At the HSE06 on r2SCAN+rVV10 geometries level, polar orthorhombic (Pca21) HfO2 with Ba on 9.38% of the cation sites and compensating vacancies on 4.69% of the O sites (stress-free, one quasi-random Hf29Ba3O61 cell, uniform polarization reversal with the polar and spacer layers swapping roles) (remark: not checked against measurements; a more distorted form of the stress-free polar phase is lower; includes an atom's hop to another site; may be too low, as this method's own top may lie elsewhere; another path to the same state is lower) shows a ΔEsw (switching barrier) of 39.3 meV per formula unit.
At the RPBE//r2SCAN+rVV10 level, Cl/Ru(0001) with 4.0 Cl atoms nm⁻² adsorbed on the originally clean surface (surface unit cell of 0.76 nm²) (remark: r2SCAN+rVV10 missed its lab check on level shifts) shows a work function (WF) of 4.72 eV and a change in surface work function compared with the surface before modification of -0.08 eV.
According to r2SCAN, Cd at the Si position (CdSi) in low quartz (SiO2) (remark: this charge state isn't settled) has a closest cadmium–oxygen distance, charge state +3 of 2.10 Å, a cadmium displacement from the lattice site in the +3 charge state of 2.25 Å, a closest cadmium–oxygen distance, charge state +2 of 2.04 Å, a cadmium displacement from the lattice site in the +2 charge state of 2.10 Å, a closest cadmium–oxygen distance, charge state 0 of 2.00 Å and a cadmium displacement from the lattice site in the 0 charge state of 0.56 Å.
According to transition-state theory on optB88-vdW//r2SCAN+rVV10, the reaction Hf(NMe2)4 → HfC8H24N4(H)* (in which the surface's O-H bond parts, with what it took from the surface in brackets; Hf(NMe2)4 = tetrakis(dimethylamido)hafnium) at a full inhibitor layer of chlorotrimethylsilane (bound by SiMe3Cl + H* → SiC3H9* + HCl; 2.5 per nm²) on amorphous HfO2 with 6.7 OH per nm² (1.19 nm² cell, gas at 10 Pa) (remark: not checked against measurements; one patch of a glass that a learned potential made; with estimated vibrations) has an Arrhenius Ea of the reaction from the adsorbed state at 250 °C of 0.38 eV, a log10 of the first-order rate constant for reaction of the adsorbed species, in s⁻¹, at 250 °C of 7.2 and a log10 of the forward rate per site in s⁻¹ at 250 °C, ignoring the reverse reaction of 0.3.
At the DD-PBE0 on HSE06 geometries level, an interstitial Ta atom (Ta_{i}) in diamond cubic Si (charge +1, spin 1, about C3v symmetry, nucleus: Si with 4 Si at 2.33 to 2.44 Å and 1 Ta at 2.49 Å, 2.49 Å from the atom with the most spin, mean of 3 alike) (remark: the ground state is unsure; sensitive to the k-mesh; the isotropic part lacks core polarization) shows an isotropic hyperfine constant a(²⁹Si) of 3.26 MHz and a silicon-29 dipolar hyperfine coupling constant (A∥ − A_iso)/2 of 0.84 MHz.
At the transition-state theory on r2SCAN+rVV10 level, the reaction MoO2Cl2 → MoO2Cl* + Cl* at a full inhibitor layer of ethanol (bound by EtOH → C2H5O* + ½ H2; 4.2 per nm²), less one molecule per cell, on pristine Pt(111) (1.67 nm² supercell, gas pressure 10 Pa) (remark: not checked against measurements; a lower path may exist; from a constrained structure, not a true saddle; the product can fall back, so it assumes a further step that takes 1 s; the top may be a constrained point on the way into the layer; with estimated vibrations) shows a lg(r_net / s⁻¹) per site, competing pathways excluded, T = 250 °C of -1.0, a lg(r_net / s⁻¹) per site, competing pathways excluded, T = 400 °C of -3.7 and a lg(r_net / s⁻¹) per site, competing pathways excluded, T = 550 °C of -5.3.
According to LAK on r2SCAN geometries, an O atom (bonded to 3 Zn; 3.86 Å from the defect) at interstitial H (charge +1; as a hydroxyl; nearest metals Zn at 2.6 Å, Zn at 2.7 Å, Zn at 2.8 Å, Zn at 3.0 Å and Zn at 3.0 Å) in a-GaZnO (Ga:Zn = 1:5) (remark: such values missed their lab check; a learned potential made the glass; includes a lasting rearrangement of the glass) has a ¹⁷O quadrupole coupling C_Q (eQV_zz/h) of 4.55 MHz.
According to r2SCAN on r2SCAN+rVV10 geometries, a slab model of the orthorhombic Pbcn Hf0.5Zr0.5O2 (110) surface (free-standing, 4 cation layers) (orientation given in the axes of a 5.0 × 5.7 × 5.2 Å cell, Hf planes alternating with Zr planes, both faces clean) (remark: not checked against measurements) has a specific surface energy (mean of both faces) of 1.5 J/m², a ΔE vs. bulk monoclinic (P21/c) of 581.5 meV per cation, an E(parent bulk) − E(monoclinic P21/c bulk) of 107.5 meV per cation and a magnitude of the vacuum potential step across the slab of 0.00 eV.
At the transition-state theory on rev-vdW-DF2//r2SCAN+rVV10 level, the reaction N-H* + Ru(EtCp)2 → N-Ru(EtCp)* + EtCpH (Ru(EtCp)2 = bis(ethylcyclopentadienyl)ruthenium) at a full inhibitor layer of dichlorodimethylsilane (bound by SiMe2Cl2 + H* → SiC2H6Cl* + HCl; 2.6 per nm²) on a-Si3N4 slab terminated by NH2 (4.3 nm⁻²) and NH (4.3 nm⁻²) (1.16 nm² supercell, gas pressure 10 Pa) (remark: not checked against measurements; a higher saddle may lie on the way; an unconfirmed saddle; its edge-sharing tetrahedra may be unusually reactive; one patch of a glass that a learned potential made; the separated products may be too high; the slab has a lower form; with estimated vibrations) shows a lg(r_net / s⁻¹) per site, competing pathways excluded, T = 150 °C of -41.4, a lg(r_net / s⁻¹) per site, competing pathways excluded, T = 250 °C of -33.7 and a lg(r_net / s⁻¹) per site, competing pathways excluded, T = 350 °C of -28.5.
At the rev-vdW-DF2 level, the (Cp)* → CHCHCHCHCH* step on the Ir(111) surface (remark: this method missed its lab check) shows an activation energy from the adsorbed reactant of 1.13 eV.
At the HSE06 (relaxed in HSE06) level, O-vacancy defect in low-density a-InGaZnO4 (4.75 g cm⁻³) (N = 168 atoms, sample 6) (remark: a learned potential made the glass; not checked against measurements) shows a macroscopic migration barrier, highest saddle on the easiest long-range path minus deepest-site energy, q = +2 of 1.79 eV.
According to DLPNO-CCSD(T)/CBS//B3LYP-D4 plus ωB97M-V/SMD solvation with no outer waters, the aqueous half-reaction [Sn(C2O4)(OH)2(H2O)2] + 2 H⁺ + 2 e⁻ ⇌ [Sn(C2O4)(H2O)2] + 2 H2O (ligand, in any protonation state: oxalate) (remark: the same calculation in ωB97M-V/SMD missed its lab check; the method's mean absolute error on like measurements is 0.29 V) has a standard half-cell reduction potential versus SHE of 0.36 V.
According to r2SCAN, oxygen interstitial (O_i) in amorphous In-Ga oxide with In:Ga = 3:1 (peroxide site, bond lengths at q = 0: O(1)–Ga 1.95 Å, O(1)–In 2.22 Å, O(2)–Ga 1.93 Å, O(2)–In 2.33 Å) (remark: a learned potential made the glass; not checked against measurements, and a related check on crystals missed; a single hole may be bound too weakly; one site in one model) has an effective two-electron correlation energy (U_eff) of -0.23 eV.
According to HSE06 on r2SCAN+rVV10 geometries, the tetragonal P42/nmc phase of ZrO2 with Y (12.5% of cation sites) and Ce (6.25% of cation sites), charge-balanced by vacancies on 3.12% of the O sublattice (zero external stress, random alloy modelled by one Zr26Y4Ce2O62 SQS) (remark: not checked against measurements) has a computed electronic band gap (counting any defect levels) of 3.9 eV.
At the r2SCAN+rVV10 level, the reaction Zr-O + H2O → Zr-OH + H-O of one molecule with one Zr-O bond in amorphous ZrO2 (at one 1.96 Å bond picked for a low product, with the attacked Zr bonded to 6 O, and the leaving O to 2 Zr at an angle of 146° to the bond, with the molecule beside it, before it reacts) (remark: a learned potential made the glass; other bonds change too) shows a QTAIM charge of the attacked Zr center of 2.65 e, a Bader charge of the leaving oxygen of -1.32 e, a partial charge (Bader) on the molecule's O of -1.34 e and an atoms-in-molecules (AIM) net charge of the transferred hydrogen of 0.66 e.
According to HISS, hydrogen interstitial (H_i) in amorphous In-Ga oxide with In:Ga = 1:1 (realization no. 5 of the 180-atom cell, electron chemical potential at the CBM, atomic reference ½H2) (remark: a learned potential made the glass; the activation energy is too high, to judge by measurements; the highest saddle's energy is only estimated) has a formation plus migration energy for long-range diffusion, from the lowest-energy site, charge state +1 of 0.80 eV.